{"compound": "Sn-O bond breaking by HF2⁻(aq) in SnO2 modeled as a Sn(OH)3-OSn(OH)3 cluster", "system": "1 further explicit water, etchant at 1 mol/L, a path on which the metal first binds the new group", "method": "ωB97M-V/SMD//B3LYP-D4", "remark": "this method missed its lab check; includes the metal's uptake of water; the metal may hold too few waters; with so few waters the separated reactants lie too high, so the etchant seems too reactive; forms with a further bridge, which can be much lower, were left out", "Gibbs energy of the reactant complex relative to the separated reactants (25 °C) [kJ/mol]": -23.2, "Gibbs energy of the first transition state relative to the separated reactants (Sn-F forms, 25 °C) [kJ/mol]": -16.8, "Gibbs energy of the first intermediate relative to the separated reactants (with the bond whole and a new group other than water on the metal, 25 °C) [kJ/mol]": -58.4, "Gibbs energy of the second transition state relative to the separated reactants (H transfer, 25 °C) [kJ/mol]": -50.3, "Gibbs energy of the second intermediate relative to the separated reactants (with the bond whole and a new group other than water on the metal, 25 °C) [kJ/mol]": -76.4, "Gibbs energy of the third transition state relative to the separated reactants (Sn-F forms and H transfer, 25 °C) [kJ/mol]": -62.0}
{"compound": "V_O in low-density a-InGaZnO4 (5.24 g/cm³)", "system": "mean over 7 sites with 1 In + 1 Ga + 1 Zn around the O site, Fermi level at the conduction band minimum, against ½O2", "method": "HSE06", "remark": "a learned potential made the glass; not checked against measurements", "formation energy (charge +2) [eV]": 4.05}